Calculated properties

* Ca5Sb3O (I4/mcm): r2SCAN+rVV10 principal component of the electric field gradient at the oxygen site -0.42 ×10²¹ V/m², O quadrupolar asymmetry parameter η$_Q$ 0.00, abs(C$_Q$) for O 0.260 MHz, highest pure quadrupole resonance frequency of oxygen 0.078 MHz
* C$_2$H$_8$AgClN$_2$O$_4$ (P2$_1$/c): r2SCAN+rVV10 formation enthalpy -0.23 eV/atom
* KTlO2 (R-3m): r²SCAN effective mass of conduction electrons within the a–b plane 0.31 mₑ, electron effective mass along the c axis 0.40 mₑ
* Ca2PtCu2 (Immm): r²SCAN reflectance at 450 nm 46 %, reflectance at 550 nm 44 %, reflectance at 633 nm 51 %, reflectance at 650 nm 52 %
* CsTe$_2$O$_6$ (Fd-3m): r²SCAN partial DOS of Te 5s states at E$_F$ per eV and Te atom 0.053, partial DOS of Te 5p states at E$_F$ per eV and Te atom 0.010, partial DOS of O 2p states at E$_F$ per eV and O atom 0.025
* La$_2$Ag$_4$Ga$_3$Sn (P-4m2): r²SCAN ε$_2$ at 3 eV excluding the intraband (Drude) term 10, ε$_2$ at 5 eV excluding the intraband (Drude) term 6.7
* Au$_8$In$_2$Bi (P-1): r²SCAN Fermi-level density of states 0.29 per eV per atom
* Ca6Au2S (P21/c): r²SCAN formation enthalpy -0.91 eV/atom
* Ca$_6$Sn$_2$ON (Fm-3m): r²SCAN average Ca Bader charge 1.37 e, average Sn Bader charge -2.29 e, average O Bader charge -1.57 e, average N Bader charge -2.04 e
* Zr$_5$B$_2$Te (I4/mcm): r²SCAN partial DOS of Zr 4d states at E$_F$ per eV and Zr atom 1.05, partial DOS of B 2p states at E$_F$ per eV and B atom 0.17, partial DOS of Te 5s states at E$_F$ per eV and Te atom 0.016, partial DOS of Te 5p states at E$_F$ per eV and Te atom 0.067
* ScTe$_2$ (C2/m): r2SCAN+rVV10 Re(ε) at 633 nm 16, imaginary part of the dielectric function at 633 nm 15
* SrLa3Mn3CrO12 (R3): r2SCAN+U average Sr Bader charge 1.62 e, average La Bader charge 2.16 e, average Mn Bader charge 1.86 e, average Cr Bader charge 1.86 e, average O Bader charge -1.30 e